First-principles data

amorphous InGaO_x (In/Ga = 1/2), 108 O atoms, quenched sample no. 5, free of defects by DFT (r2SCAN) (remark: not checked against measurements; a learned potential made the glass) → mean initial-state 1s binding energy of the 3 O atoms bound to 1 In and 3 Ga minus that of all O atoms 0.10 eV
amorphous GaZnO_x (Ga/Zn = 5/1), 13 non-hydroxyl O atoms (those within 4 Å of the defect) at interstitial H (charge +1; as a hydroxyl; nearest metals Ga at 2.4 Å, Ga at 2.5 Å, Ga at 2.9 Å, Ga at 3.0 Å and Ga at 3.0 Å) by DFT (r2SCAN) (remark: not checked against measurements; a learned potential made the glass; without the cell's charged background, about 0.2 eV higher per unit of positive charge) → site-averaged initial-state O 1s CLBE shift relative to the same sites without the defect 0.09 eV
amorphous In-Zn oxide (In:Zn = 2:1), 11 non-hydroxyl O atoms (those within 4 Å of the defect) at interstitial H (charge +1; as a hydroxyl; nearest metals Zn at 2.4 Å, In at 2.8 Å, In at 2.8 Å, In at 2.9 Å and In at 3.2 Å) by DFT (r2SCAN) (remark: not checked against measurements; a learned potential made the glass; without the cell's charged background, about 0.2 eV higher per unit of positive charge) → site-averaged initial-state O 1s CLBE shift relative to the same sites without the defect 0.08 eV
amorphous GaZnO_x (Ga/Zn = 2/1), 27 non-hydroxyl O atoms (those within 4 Å of the defect) at an O vacancy with two H 3.4 and 5.8 Å away (charge +2; as one H on metal and a hydroxyl; the missing O was bonded to 2 Ga and 1 Zn; the metals nearest to the vacant site are Ga at 1.7 Å, Ga at 2.0 Å, Zn at 2.2 Å, Ga at 3.3 Å and Zn at 3.4 Å) by DFT (r2SCAN) (remark: not checked against measurements; a learned potential made the glass; includes a lasting rearrangement of the glass; without the cell's charged background, about 0.2 eV higher per unit of positive charge) → site-averaged initial-state O 1s CLBE shift relative to the same sites without the defect 0.14 eV
amorphous In-Ga-Zn oxide (In:Ga:Zn = 2:3:1), 12 non-hydroxyl O atoms (those within 4 Å of the defect) at interstitial H (charge +1; as a hydroxyl; nearest metals Ga at 2.4 Å, Ga at 2.5 Å, In at 2.7 Å, Ga at 2.9 Å and Ga at 3.0 Å) by DFT (r2SCAN) (remark: not checked against measurements; a learned potential made the glass; without the cell's charged background, about 0.2 eV higher per unit of positive charge) → site-averaged initial-state O 1s CLBE shift relative to the same sites without the defect 0.15 eV
amorphous InZnO_x (In/Zn = 1/2), 13 O atoms (those within 4 Å of the defect) at an O vacancy (charge +2; the missing O was bonded to 5 Zn; nearest metals Zn at 2.0 Å, Zn at 2.1 Å, Zn at 2.1 Å, Zn at 2.5 Å and Zn at 2.5 Å) by DFT (r2SCAN) (remark: not checked against measurements; a learned potential made the glass; includes a lasting rearrangement of the glass; without the cell's charged background, about 0.2 eV higher per unit of positive charge) → site-averaged initial-state O 1s CLBE shift relative to the same sites without the defect -0.04 eV
amorphous In-Ga-Zn oxide (In:Ga:Zn = 4:1:1), 10 non-hydroxyl O atoms (those within 4 Å of the defect) at interstitial H (charge -1; as a hydroxyl; nearest metals In at 2.6 Å, In at 2.6 Å, In at 2.7 Å, Ga at 3.1 Å and In at 3.1 Å) by DFT (r2SCAN) (remark: not checked against measurements; a learned potential made the glass; metals trap two of the electrons, and in HSE06 such forms are almost never as stable as charge +1; includes a lasting rearrangement of the glass; without the cell's charged background, about 0.2 eV higher per unit of positive charge) → site-averaged initial-state O 1s CLBE shift relative to the same sites without the defect -0.04 eV
amorphous InZnO_x (In/Zn = 5/1), 16 O atoms (those within 4 Å of the defect) at an O vacancy holding one H (charge -1; as H on metal; the missing O was bonded to 3 In; nearest metals In at 1.7 Å, In at 1.9 Å, In at 2.3 Å, Zn at 3.0 Å and In at 3.8 Å) by DFT (r2SCAN) (remark: not checked against measurements; a learned potential made the glass; it may ionize in a larger cell; metals trap two of the electrons, and in HSE06 such forms are almost never as stable as charge +1; without the cell's charged background, about 0.2 eV higher per unit of positive charge) → site-averaged initial-state O 1s CLBE shift relative to the same sites without the defect -0.12 eV
amorphous In-Ga-Zn oxide (In:Ga:Zn = 1:2:1), 21 non-hydroxyl O atoms (those within 4 Å of the defect) at an O vacancy holding two H (charge +2; as one H on metal and a hydroxyl; the missing O was bonded to 1 In, 1 Ga and 1 Zn; nearest metals Zn at 1.9 Å, Ga at 2.1 Å, In at 2.9 Å, Ga at 3.3 Å and Ga at 3.3 Å) by DFT (r2SCAN) (remark: not checked against measurements; a learned potential made the glass; without the cell's charged background, about 0.2 eV higher per unit of positive charge) → site-averaged initial-state O 1s CLBE shift relative to the same sites without the defect 0.19 eV
amorphous mixed oxide of indium, gallium and zinc in the atomic proportions 1:1:2, 12 O atoms (those within 4 Å of the defect) at interstitial H (charge -1; as H on metal; nearest metals Zn at 1.7 Å, Ga at 1.7 Å, Zn at 2.6 Å, Ga at 3.2 Å and In at 3.3 Å) by DFT (r2SCAN) (remark: not checked against measurements; a learned potential made the glass; usually not the lowest form at this charge; includes a lasting rearrangement of the glass; without the cell's charged background, about 0.2 eV higher per unit of positive charge) → site-averaged initial-state O 1s CLBE shift relative to the same sites without the defect -0.12 eV
amorphous In-Ga-Zn oxide (In:Ga:Zn = 1:3:6), 12 O atoms (those within 4 Å of the defect) at an O vacancy holding one H (charge -1; as H on metal; the missing O was bonded to 1 Ga and 2 Zn; nearest metals Ga at 1.8 Å, Zn at 1.9 Å, Zn at 2.5 Å, Ga at 2.9 Å and Zn at 3.4 Å) by DFT (r2SCAN) (remark: not checked against measurements; a learned potential made the glass; it may ionize in a larger cell; metals trap two of the electrons, and in HSE06 such forms are almost never as stable as charge +1; without the cell's charged background, about 0.2 eV higher per unit of positive charge) → site-averaged initial-state O 1s CLBE shift relative to the same sites without the defect 0.09 eV
amorphous In-Ga-Zn oxide (In:Ga:Zn = 1:4:1), 102 O atoms, defect-free, quenched sample 3 by DFT (r2SCAN) (remark: not checked against measurements; a learned potential made the glass) → mean initial-state 1s binding energy of the 27 O atoms bound to 1 In and 2 Ga minus that of all O atoms 0.00 eV, mean initial-state ΔEB(O 1s) of the 4 atoms bonded to 1 In, 2 Ga and 1 Zn (vs. mean of all O) 0.33 eV, mean initial-state ΔEB(O 1s) of the 7 atoms bonded to 1 In, 1 Ga and 1 Zn (vs. mean of all O) -0.24 eV, mean initial-state ΔEB(O 1s) of the 3 atoms bonded to 1 In, 1 Ga and 2 Zn (vs. mean of all O) -0.14 eV